When the band of the O-H stretch of weakly hydrogen-bonded OH bonded to Hf and Si (one mode per cell) at the reacting site after the step O-HfCl3* + MeOH → O-HfCl2(OMe)* + HCl (earlier: HfCl4 binds at O-H and loses Cl as HCl) on α-cristobalite SiO2(101) with 4.9 single silanols per nm² (1.6 nm² cell) is calculated with r2SCAN+rVV10 (remark: such values missed their lab check in r2SCAN+rVV10; the product may have lower forms), the vibrational frequency in the harmonic approximation is 3638 1/cm and the vibrational wavenumber in the harmonic approximation with hydrogen exchanged for deuterium is 2649 1/cm.